Simulation summary

Compound	Symmetry	System	Functional	Result
ordered Ga0.25Al0.75N	P-43m, no. 215	-0.8% biaxial strain in the (001) plane	PBEsol	lowest q = 0 optical phonon frequency ν_opt (minus sign if imaginary) 243.2 cm⁻¹; relative permittivity εr (electronic contribution, averaged over directions) 4.887; mean long-wavelength refractive index 2.211; refractive index difference ne − no 0.000
CaGa2Al2	C2/m, no. 12	-	SevenNet-l3i5 (machine-learned potential)	lowest q = 0 optical phonon frequency ν_opt (minus sign if imaginary) 46.21 cm⁻¹
WAs2	P63/mmc, no. 194	-	PBE	lowest q = 0 optical phonon frequency ν_opt (minus sign if imaginary) 47.43 cm⁻¹
Ca3CTe	Pm-3m, no. 221	-1.5% uniaxial strain along [001]	PBEsol	lowest q = 0 optical phonon frequency ν_opt (minus sign if imaginary) 78.09 cm⁻¹
ScGaGeSiO7	P1, no. 1	-3% biaxial strain in the (001) plane	r²SCAN	lowest q = 0 optical phonon frequency ν_opt (minus sign if imaginary) 106.2 cm⁻¹; relative permittivity εr (electronic contribution, averaged over directions) 3.472; mean long-wavelength refractive index 1.863
Cd2BiCl	R3m, no. 160	-	PBE+D3(BJ)	lowest q = 0 optical phonon frequency ν_opt (minus sign if imaginary) 10.17 cm⁻¹
AlGaN2	P3m1	-3% biaxial strain in the (11-20) plane, other dimensions held	PET-MAD-S 1.6 (machine-learned potential)	lowest q = 0 optical phonon frequency ν_opt (minus sign if imaginary) 188.2 cm⁻¹
Li2HCl	R-3m, no. 166	+1% uniaxial strain along [1-100]	PBEsol	lowest q = 0 optical phonon frequency ν_opt (minus sign if imaginary) 212.1 cm⁻¹; relative permittivity εr (electronic contribution, averaged over directions) 3.503
Pt2Co2GeSi3	Pm, no. 6	-	PET-OMat-S (machine-learned potential)	lowest q = 0 optical phonon frequency ν_opt (minus sign if imaginary) 84.95 cm⁻¹
MoGeO4	I-4m2	-	PET-OMAD-S (machine-learned potential)	lowest q = 0 optical phonon frequency ν_opt (minus sign if imaginary) 162.4 cm⁻¹
Mg2TiSiO6	R3, no. 146	at 3 GPa	PBE	lowest q = 0 optical phonon frequency ν_opt (minus sign if imaginary) 238.3 cm⁻¹; relative permittivity εr (electronic contribution, averaged over directions) 4.043; mean long-wavelength refractive index 2.011; refractive index difference ne − no -0.197
TiRuNi2Si8	Cmmm, no. 65	-	PET-OMat-S (machine-learned potential)	lowest q = 0 optical phonon frequency ν_opt (minus sign if imaginary) -46.85 cm⁻¹
Li2TaPO6	P4/m, no. 83	at 8 GPa	MACE-MPA-0+D3(BJ) (machine-learned potential)	lowest q = 0 optical phonon frequency ν_opt (minus sign if imaginary) -478.4 cm⁻¹
CaMgSi	P4/nmm, no. 129	-	PBEsol	lowest q = 0 optical phonon frequency ν_opt (minus sign if imaginary) 139.1 cm⁻¹
RuAl	P-6m2, no. 187	-	PBE	lowest q = 0 optical phonon frequency ν_opt (minus sign if imaginary) 226.4 cm⁻¹
CuPt-ordered GaP0.5As0.5	-	+2% biaxial strain in the (0001) plane, other dimensions held	GFN1-xTB (tight binding)	lowest q = 0 optical phonon frequency ν_opt (minus sign if imaginary) 60.72 cm⁻¹
Pb2ZrNbO6	P4mm, no. 99	-	SevenNet-l3i5 (machine-learned potential)	lowest q = 0 optical phonon frequency ν_opt (minus sign if imaginary) -59.23 cm⁻¹
ordered Hf0.5Ti0.5S2	P2/m, no. 10	-	CHGNet 0.3.0+D3(BJ) (machine-learned potential)	lowest q = 0 optical phonon frequency ν_opt (minus sign if imaginary) 58.51 cm⁻¹
LuPtNiSi2	I4mm, no. 107	-	revPBE	lowest q = 0 optical phonon frequency ν_opt (minus sign if imaginary) 86.20 cm⁻¹
CuAlO2	R3m, no. 160	-	SevenNet-l3i5 (machine-learned potential)	lowest q = 0 optical phonon frequency ν_opt (minus sign if imaginary) 96.97 cm⁻¹
MnFe3	Pmm2, no. 25	-	PW91	lowest q = 0 optical phonon frequency ν_opt (minus sign if imaginary) 166.1 cm⁻¹
Ta4CN3	P-3m1, no. 164	-	MACE-MPA-0 (machine-learned potential)	lowest q = 0 optical phonon frequency ν_opt (minus sign if imaginary) 52.40 cm⁻¹
rutile TiO2	P42/mnm	-1% uniaxial strain along [001]	GFN1-xTB (tight binding)	lowest q = 0 optical phonon frequency ν_opt (minus sign if imaginary) -160.0 cm⁻¹
Hf2TiO6	Immm	-	SevenNet-l3i5 (machine-learned potential)	lowest q = 0 optical phonon frequency ν_opt (minus sign if imaginary) -135.1 cm⁻¹
Mg2CdZnO4	P4/mmm, no. 123	-1% biaxial strain in the (100) plane	PBE	lowest q = 0 optical phonon frequency ν_opt (minus sign if imaginary) 90.33 cm⁻¹
In2TeS	R-3m	-	PET-OMat-S (machine-learned potential)	lowest q = 0 optical phonon frequency ν_opt (minus sign if imaginary) 15.58 cm⁻¹
AuNi3Sn4	P2/m, no. 10	-	SevenNet-l3i5 (machine-learned potential)	lowest q = 0 optical phonon frequency ν_opt (minus sign if imaginary) 37.61 cm⁻¹
YSmCuO4	I4mm	-	MACE-MPA-0 (machine-learned potential)	lowest q = 0 optical phonon frequency ν_opt (minus sign if imaginary) 105.8 cm⁻¹
ThGa2	P6/mmm	-	PBEsol	lowest q = 0 optical phonon frequency ν_opt (minus sign if imaginary) 39.32 cm⁻¹
NiSi2	Fm-3m, no. 225	-	LDA	lowest q = 0 optical phonon frequency ν_opt (minus sign if imaginary) 314.9 cm⁻¹
Al4HfZrC5	R3m, no. 160	-	MACE-MPA-0 (machine-learned potential)	lowest q = 0 optical phonon frequency ν_opt (minus sign if imaginary) 90.22 cm⁻¹
YScAlN3	P3m1	-	PET-OMat-S (machine-learned potential)	lowest q = 0 optical phonon frequency ν_opt (minus sign if imaginary) 139.2 cm⁻¹